Calculated properties

## rhombohedral Ca4MgZn3 in R-3m
r²SCAN results
resistivity–mean free path product along the worst axis: 13.1 ×10⁻¹⁶ Ω m²

## orthorhombic CaGa4MgPt2 in Amm2
r²SCAN results
resistivity–mean free path product along the worst axis: 18.3 ×10⁻¹⁶ Ω m²

## hexagonal LaNiZn4 in P-6m2
r²SCAN results
resistivity–mean free path product along the worst axis: 13.5 ×10⁻¹⁶ Ω m²

## monoclinic Mo6PdTe6 in C2
r²SCAN+rVV10 results
resistivity–mean free path product along the worst axis: 123 ×10⁻¹⁶ Ω m²

## rhombohedral AgAu2Ba in R-3m
r²SCAN results
resistivity–mean free path product along the worst axis: 62.6 ×10⁻¹⁶ Ω m²

## monoclinic BiLa6Si2Te3 in C2/m
r²SCAN+rVV10 results
resistivity–mean free path product along the worst axis: 59.7 ×10⁻¹⁶ Ω m²

## Ag4ZnGa4 in I4/mmm
r²SCAN results
resistivity–mean free path product along the worst axis: 14.6 ×10⁻¹⁶ Ω m²

## tetragonal Al3Ni2Rh in P4/mmm
r²SCAN results
resistivity–mean free path product along the worst axis: 10.5 ×10⁻¹⁶ Ω m²

## tetragonal BaSbSn in P4/nmm
r²SCAN+rVV10 results
resistivity–mean free path product along the worst axis: 38.5 ×10⁻¹⁶ Ω m²

## Sr5InGa4 in P4/mmm
r²SCAN results
resistivity–mean free path product along the worst axis: 103 ×10⁻¹⁶ Ω m²

## LaCuAu in P-6m2
r²SCAN results
resistivity–mean free path product along the worst axis: 16.6 ×10⁻¹⁶ Ω m²

## BaPdPtAu3 in P-6m2
r²SCAN results
resistivity–mean free path product along the worst axis: 20.5 ×10⁻¹⁶ Ω m²

## orthorhombic CoGa4Sr in Pmma
r²SCAN results
resistivity–mean free path product along the worst axis: 26.4 ×10⁻¹⁶ Ω m²

## Sc4Mn2Cu3C3 in C2/c
r²SCAN results
resistivity–mean free path product along the worst axis: 39.8 ×10⁻¹⁶ Ω m²

## Ba2SnBi3 in Pnma
r²SCAN+rVV10 results
resistivity–mean free path product along the worst axis: 118 ×10⁻¹⁶ Ω m²

## hexagonal AsCrPd in P-62m
r²SCAN results
resistivity–mean free path product along the worst axis: 53.5 ×10⁻¹⁶ Ω m²
transport spin polarization: 4 %

## trigonal Mg7Pd2Zn in P3m1
r²SCAN results
resistivity–mean free path product along the worst axis: 14.0 ×10⁻¹⁶ Ω m²

## monoclinic BaMnSe3 in P21/m
r²SCAN+rVV10 results
resistivity–mean free path product along the worst axis: 87.8 ×10⁻¹⁶ Ω m²
transport spin polarization: 100 %

## HfZrGe in I4/mmm
r²SCAN results
resistivity–mean free path product along the worst axis: 18.9 ×10⁻¹⁶ Ω m²

## tetragonal AuBaPtSn2 in P4/nmm
r²SCAN results
resistivity–mean free path product along the worst axis: 28.6 ×10⁻¹⁶ Ω m²

## tetragonal Ga3Ir4La2Mg in P-4m2
r²SCAN results
resistivity–mean free path product along the worst axis: 23.7 ×10⁻¹⁶ Ω m²

## RhZnIn in Cmcm
r²SCAN results
resistivity–mean free path product along the worst axis: 23.1 ×10⁻¹⁶ Ω m²

## tetragonal CuIn4Y5 in P4/mmm
r²SCAN results
resistivity–mean free path product along the worst axis: 37.2 ×10⁻¹⁶ Ω m²

## orthorhombic Au5MgZn6 in Immm
r²SCAN results
resistivity–mean free path product along the worst axis: 12.5 ×10⁻¹⁶ Ω m²